Simulation summary

r²SCAN gives YNiRu2C (No. 123) a reflectance at 450 nm of 47 %, a reflectance at 550 nm of 50 %, a reflectance at 633 nm of 51 % and a reflectance at 650 nm of 51 %.
r²SCAN gives MgAgZn3 (No. 11) a reflectance at 450 nm of 74 %, a reflectance at 550 nm of 72 %, a reflectance at 633 nm of 72 % and a reflectance at 650 nm of 72 %.
r²SCAN gives LaAu9Sn2 (No. 166) a reflectance at 450 nm of 55 %, a reflectance at 550 nm of 58 %, a reflectance at 633 nm of 58 % and a reflectance at 650 nm of 59 %.
r²SCAN gives Sr5Al4 (No. 12) a reflectance at 450 nm of 43 %, a reflectance at 550 nm of 51 %, a reflectance at 633 nm of 55 % and a reflectance at 650 nm of 55 %.
r²SCAN gives ScRh6Si4 (P-6m2) a reflectance at 450 nm of 50 %, a reflectance at 550 nm of 50 %, a reflectance at 633 nm of 53 % and a reflectance at 650 nm of 54 %.
r²SCAN predicts that HfTiIn2 (P4/mmm) has a reflectance at 450 nm of 45 %, a reflectance at 550 nm of 48 %, a reflectance at 633 nm of 51 % and a reflectance at 650 nm of 52 %.
r²SCAN gives NiZnGa (No. 47) a reflectance at 450 nm of 36 %, a reflectance at 550 nm of 39 %, a reflectance at 633 nm of 54 % and a reflectance at 650 nm of 56 %.
r²SCAN predicts that LaPt2GaSi (P4/nmm) has a reflectance at 450 nm of 42 %, a reflectance at 550 nm of 46 %, a reflectance at 633 nm of 53 % and a reflectance at 650 nm of 54 %.
r²SCAN predicts that CaAg4Zn (No. 51) has a reflectance at 450 nm of 75 %, a reflectance at 550 nm of 81 %, a reflectance at 633 nm of 83 % and a reflectance at 650 nm of 83 %.
r²SCAN gives AgAu4Zn5 (No. 123) a reflectance at 450 nm of 63 %, a reflectance at 550 nm of 65 %, a reflectance at 633 nm of 72 % and a reflectance at 650 nm of 76 %.
r²SCAN gives Hf2PdCu3Al2 (No. 156) a reflectance at 450 nm of 47 %, a reflectance at 550 nm of 47 %, a reflectance at 633 nm of 48 % and a reflectance at 650 nm of 48 %.
r²SCAN predicts that CaLaPd2Pt6B2 (P6/mmm) has a reflectance at 450 nm of 55 %, a reflectance at 550 nm of 58 %, a reflectance at 633 nm of 58 % and a reflectance at 650 nm of 58 %.
r²SCAN predicts that IrGaGe (No. 216) has a reflectance at 450 nm of 54 %, a reflectance at 550 nm of 44 %, a reflectance at 633 nm of 57 % and a reflectance at 650 nm of 63 %.
r²SCAN predicts that YRu2RhB2 (No. 65) has a reflectance at 450 nm of 49 %, a reflectance at 550 nm of 43 %, a reflectance at 633 nm of 47 % and a reflectance at 650 nm of 49 %.
r²SCAN gives Sc2MoNi9 (P4/mmm) a reflectance at 450 nm of 63 %, a reflectance at 550 nm of 67 %, a reflectance at 633 nm of 61 % and a reflectance at 650 nm of 61 %.
r²SCAN gives FeRh4Ir4 (No. 139) a reflectance at 450 nm of 75 %, a reflectance at 550 nm of 77 %, a reflectance at 633 nm of 78 % and a reflectance at 650 nm of 78 %.
r²SCAN predicts that Mg2Pd4Ga3 (No. 12) has a reflectance at 450 nm of 46 %, a reflectance at 550 nm of 59 %, a reflectance at 633 nm of 69 % and a reflectance at 650 nm of 70 %.
r²SCAN gives Zr3ON (R-3) a reflectance at 450 nm of 42 %, a reflectance at 550 nm of 45 %, a reflectance at 633 nm of 50 % and a reflectance at 650 nm of 51 %.
r²SCAN gives CaZn4Al2 (No. 139) a reflectance at 450 nm of 75 %, a reflectance at 550 nm of 74 %, a reflectance at 633 nm of 73 % and a reflectance at 650 nm of 73 %.
r²SCAN predicts that Sr2Ir4Ge3Sb (No. 115) has a reflectance at 450 nm of 45 %, a reflectance at 550 nm of 52 %, a reflectance at 633 nm of 59 % and a reflectance at 650 nm of 60 %.
r2SCAN+rVV10 gives LaTh3Bi4 (No. 65) a reflectance at 450 nm of 42 %, a reflectance at 550 nm of 36 %, a reflectance at 633 nm of 32 % and a reflectance at 650 nm of 31 %.
r²SCAN gives YScAgIn (No. 216) a reflectance at 450 nm of 40 %, a reflectance at 550 nm of 41 %, a reflectance at 633 nm of 48 % and a reflectance at 650 nm of 49 %.
r²SCAN gives Rh5Cu2SiB2 (No. 127) a reflectance at 450 nm of 48 %, a reflectance at 550 nm of 49 %, a reflectance at 633 nm of 50 % and a reflectance at 650 nm of 50 %.
r²SCAN gives SrAu4Ga4 (No. 137) a reflectance at 450 nm of 64 %, a reflectance at 550 nm of 67 %, a reflectance at 633 nm of 68 % and a reflectance at 650 nm of 68 %.